Task: estimate the transition-state theory on rev-vdW-DF2//r²SCAN+rVV10 result for the reaction [C4H9O3P]H* + MoCl5 → [C4H9O3P]MoCl4* + HCl at a full inhibitor layer of butylphosphonic acid (bound by BuPO3H2 + OH* → PC4H10O3* + H2O; 3.4 per nm²) on a-SiO2 (4.1 OH/nm²) (A = 1.45 nm², P = 10 Pa) (remark: not checked against measurements; a chelated product may be lower; an unconfirmed saddle; one patch of a glass that a learned potential made; the slab has a lower form; with estimated vibrations).
Answer: log10 of the net rate per site in s⁻¹, ignoring competing reactions (250 °C) -1.5, log10 of the net rate per site in s⁻¹, ignoring competing reactions (400 °C) -1.3 and log10 of the net rate per site in s⁻¹, ignoring competing reactions (550 °C) -1.1

Q: What does transition-state theory on r²SCAN+rVV10 give for the reaction MoO2Cl2 → MoO2Cl* + Cl* at a full inhibitor layer of acetic acid (bound by AcOH → C2H3O2* + ½ H2; 7.4 per nm²) on bare W(110) surface (A = 1.48 nm², P = 10 Pa) (remark: not checked against measurements; from a constrained structure, not a true saddle; the adsorbed precursor is ionized, so this holds only at about one per cell; the inhibitors move aside, over an unknown barrier; the product can fall back, so it assumes a further step that takes 1 s; with estimated vibrations)?
A: The log10 of the net rate per site in s⁻¹, ignoring competing reactions (250 °C) is -18.3, the log10 of the net rate per site in s⁻¹, ignoring competing reactions (400 °C) is -17.4 and the log10 of the net rate per site in s⁻¹, ignoring competing reactions (550 °C) is -16.8.

Q: What does transition-state theory on rev-vdW-DF2//r²SCAN+rVV10 give for the reaction aniline → aniline* (which only swaps a proton with the surface) on a-HfO2 (6.7 OH/nm²) (A = 1.19 nm², P = 10 Pa) (remark: this method missed its lab check on sticking probabilities; one patch of a glass that a learned potential made; other bonds change too; the product can fall back, so it assumes a further step that takes 1 s; the saddle may be that of another motion; the step only swaps a proton, and leaves the molecule whole; with estimated vibrations)?
A: The log10 of the net rate per site in s⁻¹, ignoring competing reactions (150 °C) is -1.3, the log10 of the net rate per site in s⁻¹, ignoring competing reactions (250 °C) is -3.2, the log10 of the net rate per site in s⁻¹, ignoring competing reactions (350 °C) is -4.9 and the log10 of the net rate per site in s⁻¹, ignoring competing reactions (450 °C) is -6.2.

Task: estimate the transition-state theory on HSE06-D3(BJ)//r²SCAN+rVV10 result for the reaction N-[C3H7Cl2Si]* + Ru(EtCp)2 → N-Ru(EtCp)* + [C3H7Cl2Si]EtCp (Ru(EtCp)2 = bis(ethylcyclopentadienyl)ruthenium) at a full inhibitor layer of trichloro(propyl)silane (bound by Si(nPr)Cl3 + H* → SiC3H7Cl2* + HCl; 2.6 per nm²) on amorphous Si3N4 with 4.3 NH2 and 4.3 NH per nm² (1.16 nm² cell, gas at 10 Pa) (remark: not checked against measurements; from a constrained structure, not a true saddle; its edge-sharing tetrahedra may be unusually reactive; one patch of a glass that a learned potential made; the final products' energy is unknown; the slab has a lower form; with estimated vibrations).
Answer: log10 of the net rate per site in s⁻¹, ignoring competing reactions (150 °C) -67.9, log10 of the net rate per site in s⁻¹, ignoring competing reactions (250 °C) -55.2 and log10 of the net rate per site in s⁻¹, ignoring competing reactions (350 °C) -46.6

Task: estimate the transition-state theory on HSE06-D3(BJ)//r²SCAN+rVV10 result for the reaction O-H* + butanal → O-(butanal·H)* on Cu2O(100) model of the Cu native oxide, with 5.6 bridging OH sites per nm² (A = 1.43 nm², P = 10 Pa) (remark: r2SCAN+rVV10 missed its lab check on sticking probabilities; the product can fall back, so it assumes a further step that takes 1 s).
Answer: log10 of the net rate per site in s⁻¹, ignoring competing reactions (150 °C) -9.5, log10 of the net rate per site in s⁻¹, ignoring competing reactions (250 °C) -7.9, log10 of the net rate per site in s⁻¹, ignoring competing reactions (350 °C) -7.0 and log10 of the net rate per site in s⁻¹, ignoring competing reactions (450 °C) -7.7

Q: What does transition-state theory on rev-vdW-DF2//r²SCAN+rVV10 give for the reaction MoO2Cl* + H2 → MoHOCl(OH)* on amorphous WO3 with 4.1 OH per nm² (a model of tungsten's native oxide), carrying the product of O-H* + MoO2Cl2 → O-MoO2Cl* + HCl (A = 1.46 nm², P = 10 Pa) (remark: not checked against measurements; one patch of a glass that a learned potential made; the precursor's own reaction is doubtful; the product can fall back, so it assumes a further step that takes 1 s; with estimated vibrations)?
A: The log10 of the net rate per site in s⁻¹, ignoring competing reactions (150 °C) is -19.7, the log10 of the net rate per site in s⁻¹, ignoring competing reactions (250 °C) is -18.1, the log10 of the net rate per site in s⁻¹, ignoring competing reactions (350 °C) is -17.1 and the log10 of the net rate per site in s⁻¹, ignoring competing reactions (450 °C) is -16.3.

Task: estimate the transition-state theory on rev-vdW-DF2//r²SCAN+rVV10 result for the reaction O-H* + MoO2Cl2 → O-MoO2Cl* + HCl at a full inhibitor layer of 1,2-ethanedithiol (bound by ethanedithiol + OH* → C2H5S2* + H2O; 2.7 per nm²) on a-Al2O3 (7.2 OH/nm²) (A = 1.11 nm², P = 10 Pa) (remark: not checked against measurements; one patch of a glass that a learned potential made; the slab has a lower form; with estimated vibrations).
Answer: log10 of the net rate per site in s⁻¹, ignoring competing reactions (250 °C) -7.6, log10 of the net rate per site in s⁻¹, ignoring competing reactions (400 °C) -6.3 and log10 of the net rate per site in s⁻¹, ignoring competing reactions (550 °C) -5.4

Task: estimate the transition-state theory on r²SCAN+rVV10 result for the reaction Hf(OtBu)4 → Hf(OtBu)3* + OtBu* (Hf(OtBu)4 = tetrakis(tert-butoxo)hafnium) at a full inhibitor layer of ethanol (bound by EtOH → C2H5O* + ½ H2; 4.7 per nm²) on bare Cu(111) surface (A = 1.48 nm², P = 10 Pa) (remark: not checked against measurements; the inhibitors move aside, over an unknown barrier; the product can fall back, so it assumes a further step that takes 1 s; with estimated vibrations).
Answer: log10 of the net rate per site in s⁻¹, ignoring competing reactions (150 °C) -39.4, log10 of the net rate per site in s⁻¹, ignoring competing reactions (250 °C) -34.9 and log10 of the net rate per site in s⁻¹, ignoring competing reactions (350 °C) -31.8

Task: estimate the transition-state theory on r²SCAN+rVV10 result for the reaction [O]* + MoO2Cl2 → Cl* + [O]MoO2Cl* at a full inhibitor layer of butanoic acid (bound by nPrCOOH → C4H7O* + O* + ½ H2; 3.9 per nm²) on bare Mo(110) surface (A = 1.54 nm², P = 10 Pa) (remark: not checked against measurements; the product can fall back, so it assumes a further step that takes 1 s; with estimated vibrations).
Answer: log10 of the net rate per site in s⁻¹, ignoring competing reactions (250 °C) 3.7, log10 of the net rate per site in s⁻¹, ignoring competing reactions (400 °C) -0.2 and log10 of the net rate per site in s⁻¹, ignoring competing reactions (550 °C) -2.7

Q: What does transition-state theory on optB88-vdW//r²SCAN+rVV10 give for the reaction Hf(MeCp)2Me(OMe) → Hf(MeCp)2Me* + OMe* (Hf(MeCp)2Me(OMe) = methoxo(methyl)bis(methylcyclopentadienyl)hafnium) on clean (100) surface of TiN (A = 1.16 nm², P = 10 Pa) (remark: r2SCAN+rVV10 missed its lab check on sticking probabilities; the product can fall back, so it assumes a further step that takes 1 s; with estimated vibrations)?
A: The log10 of the net rate per site in s⁻¹, ignoring competing reactions (150 °C) is -3.9, the log10 of the net rate per site in s⁻¹, ignoring competing reactions (250 °C) is -6.4, the log10 of the net rate per site in s⁻¹, ignoring competing reactions (350 °C) is -8.1 and the log10 of the net rate per site in s⁻¹, ignoring competing reactions (450 °C) is -9.3.

Task: estimate the transition-state theory on rev-vdW-DF2//r²SCAN+rVV10 result for the reaction WF6 → WF5* + F* on bare Ru(0001) surface (A = 1.01 nm², P = 10 Pa) (remark: this method missed its lab check on sticking probabilities; a higher saddle may lie on the way; the product can fall back, so it assumes a further step that takes 1 s).
Answer: log10 of the net rate per site in s⁻¹, ignoring competing reactions (150 °C) -2.6, log10 of the net rate per site in s⁻¹, ignoring competing reactions (250 °C) -4.5, log10 of the net rate per site in s⁻¹, ignoring competing reactions (350 °C) -5.8 and log10 of the net rate per site in s⁻¹, ignoring competing reactions (450 °C) -6.7

Q: What does transition-state theory on optB88-vdW//r²SCAN+rVV10 give for the reaction O-H* + Ru(EtCp)2 → O-Ru(EtCp)* + EtCpH (Ru(EtCp)2 = bis(ethylcyclopentadienyl)ruthenium) at a full inhibitor layer of (dimethylamino)trimethylsilane (bound by SiMe3(NMe2) + H* → SiC3H9* + C2H7N; 3.0 per nm²) on hydroxylated (-111) surface of monoclinic ZrO2, with 4.5 bridging OH groups per nm² (A = 1.33 nm², P = 10 Pa) (remark: not checked against measurements; from a constrained structure, not a true saddle; the final products' energy is unknown; with estimated vibrations)?
A: The log10 of the net rate per site in s⁻¹, ignoring competing reactions (150 °C) is -63.2, the log10 of the net rate per site in s⁻¹, ignoring competing reactions (250 °C) is -51.5 and the log10 of the net rate per site in s⁻¹, ignoring competing reactions (350 °C) is -43.5.

Task: estimate the transition-state theory on rev-vdW-DF2//r²SCAN+rVV10 result for the reaction [C4H9O3P]H* + Ru(EtCp)2 → [C4H9O3P]Ru(EtCp)* + EtCpH (Ru(EtCp)2 = bis(ethylcyclopentadienyl)ruthenium) at a full inhibitor layer of butylphosphonic acid (bound by BuPO3H2 + OH* → PC4H10O3* + H2O; 3.4 per nm²) on a-TiO2 (4.1 OH/nm²) (A = 1.46 nm², P = 10 Pa) (remark: not checked against measurements; one patch of a glass that a learned potential made; with estimated vibrations).
Answer: log10 of the net rate per site in s⁻¹, ignoring competing reactions (150 °C) -25.1, log10 of the net rate per site in s⁻¹, ignoring competing reactions (250 °C) -20.7 and log10 of the net rate per site in s⁻¹, ignoring competing reactions (350 °C) -17.6